First-principles data

Formula & Space group & Theory & Calculated E_g [eV] & observed \\
\hline
Si & C2/m, no. 12 & GW (G₀W₀@r2SCAN) & 0.94 & Si (diamond structure, Fd-3m): band gap 1.1 eV (0 K) \\
Cs2ZnI4 & Pnma, no. 62 & DFT-HSE06 & 4.37 & - \\
Sr2TcO3N & Cmcm, no. 63 & DFT-HSE06 & 1.02 & - \\
Ge2SiO6 & Ibam & DFT-r2SCAN & 4.66 & - \\
HfAl2Ge & I4/mmm, no. 139 & DFT-r2SCAN & 0.00 & - \\
TaRuB & Pmma, no. 51 & DFT-r2SCAN & 0.00 & - \\
K3NpS4 & P2/c, no. 13 & DFT-HSE06 & 1.14 & - \\
C5H4LiNO3S & P-1, no. 2 & DFT-HSE06 & 5.21 & - \\